Computed values

O_i near the a-La2O3/a-SiO2 interface, 2.0 Å into the amorphous SiO2 from interface 1, bonded to 1 La + 1 O + 1 Si at charge 0, bonded to 2 Si at charge -2 by HISS (remark: one site in one model; shallow levels aren't counted; includes a wider rearrangement of the stack) -> stable charge with the Fermi level at the VBM of amorphous La2O3 0.00 e, stable charge with the Fermi level at the CBM of amorphous La2O3 -2 e